Within DFT-PBE, K2AuBi in #216 is found to have a min. optical phonon freq. at Γ (imag. as negative) of -31.21 cm^-1.
NaNbO2S in #123 (at a pressure of 20 GPa) was studied in DFT-PBEsol, where its effective mass of electrons equals 0.20 m₀.
Within DFT-PBE, Ti5SnN6 in #12 is found to have a lattice parameter along the a axis of 15.86 Å, a lattice constant b of 3.050 Å, a c-axis lattice parameter of 5.396 Å, a ρ_calc of 5.980 g cm⁻³, a mean nearest-neighbour (NN) spacing of 2.133 Å and a β angle of the conventional unit cell of 109.8 deg.
Within DFT-PBEsol, Pb2SnTiO6 in #160 is found to have a reciprocal of the direction-averaged inverse hole effective mass of 0.737 m₀ and a relative energy E_rel (reference: P21/c structure) of -1.33 meV/atom.